Q: What does DFT-r2SCAN give for CuMn2SnO6 (space group R3) (remark: without LO-TO splitting)?
A: The highest zone-center phonon frequency is 590 cm⁻¹.

Q: What does r²SCAN+D3(BJ) give for Zr2TiSSe5 (space group Cm) (at 1 GPa)?
A: The volume is 23 Å³ per atom.

Q: What does DFT-PBEsol give for In2Ga4AlP7 (space group Imm2) (-2% uniaxial strain along [100]) (remark: doubtful)?
A: The static dielectric constant is 13.

Q: What does DFT (LDA) give for bismuth oxyfluoride (BiOF) (space group R-3m)?
A: The calculated band gap is 3.0 eV.
As measured, BiOF (P4/nmm) has a band gap of 3.6 eV (approximate value).

Q: What does DFT-HSE06 give for Au2Ag8InSb (space group C2/m) (remark: doubtful)?
A: The density of states within about 0.4 eV of the Fermi level is 0.213 states/eV per atom and the energy of mixing from AuAg4In and AuAg4Sb in the Cmmm structure is -0.481 meV/atom.

Q: What does SevenNet-l3i5 (machine-learned potential) give for Sr3InO (space group Pm-3m) (+2% biaxial strain in the (001) plane)?
A: The lowest optical phonon at the zone centre (negative if imaginary) is 65.39 cm⁻¹.

Q: What does DFT-HSE06 give for Sc3CuAl2 (space group P4/mmm)?
A: The calculated band gap is 0.0 eV.

Q: What does MACE-MPA-0 (machine-learned potential) give for Ni5Ge (space group Cmmm)?
A: The lowest optical phonon at the zone centre (negative if imaginary) is 143.2 cm⁻¹.

Task: estimate the DFT-r2SCAN result for Hf4NbVC6 (space group C2/m).
Answer: formation energy -0.9 eV per atom

Task: estimate the DFT (LDA) result for AlSiTe3 (space group P-31m).
Answer: volume 28 Å³ per atom

Task: estimate the r²SCAN+rVV10 result for Pb2GeSiTe8 (space group C2/m).
Answer: volume 34 Å³ per atom

Q: What does DFT-PBEsol give for AgHg2InS4 (space group I-42m) (+3% uniaxial strain along [001]) (remark: without LO-TO splitting)?
A: The highest zone-center phonon frequency is 296 cm⁻¹.

Q: What does HSE06+BSE give for scandium niobate (ScNbO4) (space group I4_1/amd) (on the lattice of ScVO4)?
A: The refractive index at 589 nm with excitons is 2.230.

Q: What does AM05 give for Y2AgGa (space group P4/mmm)?
A: The density of states within about 0.2 eV of the Fermi level is 0.711 states/eV per atom and the mean Fermi velocity is 3.469 10⁵ m/s.

Q: What does DFT-PBEsol give for Mg2ZnN2 (space group I4/mmm) (at 4 GPa) (remark: without LO-TO splitting)?
A: The highest zone-center phonon frequency is 739 cm⁻¹.

Q: What does BEEF-vdW give for Hf2SiN (space group P6_3/mmc)?
A: The lowest optical phonon at the zone centre (negative if imaginary) is 68.10 cm⁻¹.